Computed values

According to transition-state theory on r2SCAN+rVV10, the reaction PH3 → PH2* + H* (with the H going to the surface's O, opening one of the surface's Si-O bonds) on dried a-SiO2 with strained, exposed Si sites and 1.4 free OH/nm² (1.45 nm² cell, gas at 10 Pa) (remark: this method missed its lab check on sticking probabilities; one patch of a glass that a learned potential made; the slab has a lower form) has a kB T² d ln k/dT for the reaction from the adsorbed state at 250 °C of 0.94 eV, a log10(A / s⁻¹) for the reaction from the adsorbed state at 250 °C of 12.3, a log10 of the rate constant from the adsorbed state in s⁻¹ at 250 °C of 3.2, a log10 of the reverse rate constant in s⁻¹ at 250 °C of -1.5 and a log10 of the gross forward rate per site in s⁻¹ at 250 °C, not corrected for the reverse reaction of -2.7.

At the transition-state theory on optB88-vdW//r2SCAN+rVV10 level, the reaction Hf(NMe2)4 → C8H23HfN4* + H* (by C-H scission; Hf(NMe2)4 = tetrakis(dimethylamido)hafnium) at a full inhibitor layer of ethanol (bound by EtOH → C2H5O* + ½ H2; 6.7 per nm²), less one molecule per cell, on bare W(110) (1.48 nm² cell, gas at 10 Pa) (remark: not checked against measurements; its electronic state is in doubt; the reference layer relaxed to a lower form; with estimated vibrations) shows a kB T² d ln k/dT for the reaction from the adsorbed state at 250 °C of 1.24 eV and a log10 of the rate constant from the adsorbed state in s⁻¹ at 250 °C of -3.5.

At the transition-state theory on optB88-vdW//r2SCAN+rVV10 level, the reaction Hf(NMe2)4 → C8H23HfN4* + H* (by C-H scission; Hf(NMe2)4 = tetrakis(dimethylamido)hafnium) at a full inhibitor layer of methoxytrimethylsilane (bound by SiMe3(OMe) → SiC4H11O* + ½ H2; 2.5 per nm²), less one molecule per cell, on bare (0001) face of ruthenium (1.57 nm² cell, gas at 10 Pa) (remark: not checked against measurements; a higher saddle may lie on the way; an unconfirmed saddle; the inhibitors move aside, over an unknown barrier; with estimated vibrations) shows a kB T² d ln k/dT for the reaction from the adsorbed state at 250 °C of 0.43 eV, a log10 of the rate constant from the adsorbed state in s⁻¹ at 250 °C of 8.9 and a log10 of the reaction probability at 250 °C of -2.9.

At the transition-state theory on r2SCAN+rVV10 level, the reaction O-H* + MoCl5 → O-MoCl4* + HCl at a full inhibitor layer of butylsilane (bound by SiH3(nBu) + H* → SiC4H11* + H2; 2.7 per nm²), less one molecule per cell, on a-Al2O3 with an OH site density of 7.2 sites/nm² (1.11 nm² cell, gas at 10 Pa) (remark: not checked against measurements; one patch of a glass that a learned potential made; the slab has a lower form; with estimated vibrations) shows a kB T² d ln k/dT for the reaction from the adsorbed state at 400 °C of 0.93 eV, a log10(A / s⁻¹) for the reaction from the adsorbed state at 400 °C of 13.2, a log10 of the rate constant from the adsorbed state in s⁻¹ at 400 °C of 6.2, a log10 of the reverse rate constant in s⁻¹ at 400 °C of 11.2 and a log10 of the reaction probability at 400 °C of -2.9.

At the transition-state theory on r2SCAN+rVV10 level, the reaction N-H* + RuCpEt(CO)2 → N-RuEt(CO)2* + CpH (RuCpEt(CO)2 = dicarbonyl(cyclopentadienyl)(ethyl)ruthenium) on a-Si3N4 surface bearing 4.3 NH2 groups and 4.3 NH groups per nm² (1.16 nm² cell, gas at 10 Pa) (remark: this method missed its lab check on sticking probabilities; a higher saddle may lie on the way; its edge-sharing tetrahedra may be unusually reactive; one patch of a glass that a learned potential made; the slab has a lower form) shows a kB T² d ln k/dT for the reaction from the adsorbed state at 250 °C of 1.55 eV, a log10(A / s⁻¹) for the reaction from the adsorbed state at 250 °C of 12.1, a log10 of the rate constant from the adsorbed state in s⁻¹ at 250 °C of -2.8, a log10 of the reverse rate constant in s⁻¹ at 250 °C of 9.1 and a log10 of the reaction probability at 250 °C of -13.8.

At the transition-state theory on rev-vdW-DF2//r2SCAN+rVV10 level, the reaction SiH4 → SiH3* + H* on bare Si0.5Ge0.5(100) slab whose surface dimers are buckled with p(2×2) periodicity (1.22 nm² cell, gas at 10 Pa) (remark: this method missed its lab check on sticking probabilities; a lower path may exist; one random arrangement of the alloy) shows a kB T² d ln k/dT for the reaction from the adsorbed state at 250 °C of 0.45 eV, a log10 of the rate constant from the adsorbed state in s⁻¹ at 250 °C of 7.8, a log10 of the reverse rate constant in s⁻¹ at 250 °C of -3.8 and a log10 of the reaction probability at 250 °C of -4.6.

According to transition-state theory on rev-vdW-DF2//r2SCAN+rVV10, the reaction FC6H4NH2 → FC6H4NH2* (which only swaps a proton with the surface) on a-HfO2 with an OH site density of 6.7 sites/nm² (1.19 nm² cell, gas at 10 Pa) (remark: this method missed its lab check on sticking probabilities; a lower path may exist; one patch of a glass that a learned potential made; the saddle may be that of another motion; the step only swaps a proton, and leaves the molecule whole) has a kB T² d ln k/dT for the reaction from the adsorbed state at 250 °C of 1.12 eV, a log10 of the rate constant from the adsorbed state in s⁻¹ at 250 °C of 2.3 and a log10 of the gross forward rate per site in s⁻¹ at 250 °C, not corrected for the reverse reaction of -1.5.

According to transition-state theory on ωB97M-V//r2SCAN+rVV10, the reaction NH2* + aniline → NHPh* + NH3 on Si(100)(2×1) saturated with one NH2/H pair per dimer (all NH2 on one side of the row) (1.18 nm² cell, gas at 10 Pa) (remark: r2SCAN+rVV10 missed its lab check on sticking probabilities; with estimated vibrations) has a kB T² d ln k/dT for the reaction from the adsorbed state at 250 °C of 1.53 eV, a log10 of the rate constant from the adsorbed state in s⁻¹ at 250 °C of -3.4, a log10 of the reverse rate constant in s⁻¹ at 250 °C of -2.6 and a log10 of the reaction probability at 250 °C of -14.8.

According to transition-state theory on r2SCAN+rVV10, the reaction O-H* + Ru(EtCp)(dmpd) → O-Ru(EtCp)* + Hdmpd (Ru(EtCp)(dmpd) = (2,4-dimethylpentadienyl)(ethylcyclopentadienyl)ruthenium) on amorphous TiO2 with 4.1 OH per nm² (1.46 nm² cell, gas at 10 Pa) (remark: this method missed its lab check on sticking probabilities; a lower path may exist; one patch of a glass that a learned potential made) has a kB T² d ln k/dT for the reaction from the adsorbed state at 250 °C of 0.80 eV, a log10(A / s⁻¹) for the reaction from the adsorbed state at 250 °C of 11.8, a log10 of the rate constant from the adsorbed state in s⁻¹ at 250 °C of 4.1, a log10 of the reverse rate constant in s⁻¹ at 250 °C of 6.6 and a log10 of the gross forward rate per site in s⁻¹ at 250 °C, not corrected for the reverse reaction of 2.7.

According to transition-state theory on rev-vdW-DF2//r2SCAN+rVV10, the reaction HfCl4 → HfCl4* (between the inhibitors) at a full inhibitor layer of trimethoxy(propyl)silane (bound by Si(nPr)(OMe)3 → SiC5H13O2* + CH2O* + ½ H2; 2.0 per nm²) on bare Mo(110) (1.54 nm² cell, gas at 10 Pa) (remark: not checked against measurements; from a constrained structure, not a true saddle; the inhibitors move aside, over an unknown barrier; the top may be a constrained point on the way into the layer; with estimated vibrations) has a kB T² d ln k/dT for the reaction from the adsorbed state at 250 °C of 0.61 eV, a log10 of the rate constant from the adsorbed state in s⁻¹ at 250 °C of 6.2, a log10 of the reverse rate constant in s⁻¹ at 250 °C of -4.2 and a log10 of the reaction probability at 250 °C of -7.2.

According to transition-state theory on optB88-vdW//r2SCAN+rVV10, the reaction Ru(C5H5)* + H2 → RuH(C5H5)* + H* (with that H on an atom that held the fragment) on hydroxylated monoclinic ZrO2(-111), with 4.5 bridging OH per nm², carrying the product of O-H* + RuCp2 → O-Ru(C5H5)* + CpH (1.33 nm² cell, gas at 10 Pa) (remark: not checked against measurements; a lower path may exist; the precursor's own reaction is doubtful) has a kB T² d ln k/dT for the reaction from the adsorbed state at 250 °C of 0.91 eV, a log10 of the rate constant from the adsorbed state in s⁻¹ at 250 °C of 2.5, a log10 of the reverse rate constant in s⁻¹ at 250 °C of 1.7 and a log10 of the gross forward rate per site in s⁻¹ at 250 °C, not corrected for the reverse reaction of -6.1.

At the transition-state theory on rev-vdW-DF2//r2SCAN+rVV10 level, the reaction Hf(NMe2)4 → C8H23HfN4* + H* (by C-H scission; Hf(NMe2)4 = tetrakis(dimethylamido)hafnium) on bare TiSi2 (C54) (001) (1.57 nm² cell, gas at 10 Pa) (remark: this method missed its lab check on sticking probabilities; the slab has a lower form; with estimated vibrations) shows a kB T² d ln k/dT for the reaction from the adsorbed state at 250 °C of 0.90 eV, a log10 of the rate constant from the adsorbed state in s⁻¹ at 250 °C of 4.1, a log10 of the reverse rate constant in s⁻¹ at 250 °C of 10.1 and a log10 of the reaction probability at 250 °C of 0.0.

According to transition-state theory on rev-vdW-DF2//r2SCAN+rVV10, the reaction O-H* + Ru(EtCp)2 → O-Ru(EtCp)* + EtCpH (Ru(EtCp)2 = bis(ethylcyclopentadienyl)ruthenium) at a full inhibitor layer of butylphosphonic acid (bound by BuPO3H2 + OH* → PC4H10O3* + H2O; 1.4 per nm²), less one molecule per cell, on a-WO3 with 4.1 OH/nm² (W native oxide model) (1.46 nm² cell, gas at 10 Pa) (remark: not checked against measurements; from a constrained structure, not a true saddle; one patch of a glass that a learned potential made; with estimated vibrations) has a kB T² d ln k/dT for the reaction from the adsorbed state at 250 °C of 1.13 eV, a log10 of the rate constant from the adsorbed state in s⁻¹ at 250 °C of 2.3, a log10 of the reverse rate constant in s⁻¹ at 250 °C of 12.2 and a log10 of the reaction probability at 250 °C of -5.8.

At the transition-state theory on optB88-vdW//r2SCAN+rVV10 level, the reaction RuO4 → RuO3* + O* at a full inhibitor layer of 1,2,4-triazole (bound by triazole → C2H2N3* + ½ H2; 5.4 per nm²), less one molecule per cell, on bare (111) face of copper (1.48 nm² cell, gas at 10 Pa) (remark: not checked against measurements; an unconfirmed saddle; the inhibitors move aside, over an unknown barrier; with estimated vibrations) shows a kB T² d ln k/dT for the reaction from the adsorbed state at 250 °C of 1.12 eV, a log10 of the rate constant from the adsorbed state in s⁻¹ at 250 °C of 2.4, a log10 of the reverse rate constant in s⁻¹ at 250 °C of 10.1 and a log10 of the gross forward rate per site in s⁻¹ at 250 °C, not corrected for the reverse reaction of 2.4.